When a Sb_{Se} center (next to 3 Hf) in HfZrSe4 [P-3m1] (substituted fraction x = 1/16) is calculated with DFT (PBE) (remark: doubtful), the net spin magnetisation per cell is 0.445 μ_B and the maximum spin magnetic moment on a single atom is 0.225 μ_B.

When a neutral V_{As} center (site 1 of 2) in Al2AsSb [Cm] (periodic cell with 32 atoms) is calculated with HSE06 hybrid DFT (remark: doubtful), the net spin magnetisation per cell is 0.000 μ_B and the maximum spin magnetic moment on a single atom is 0.000 μ_B.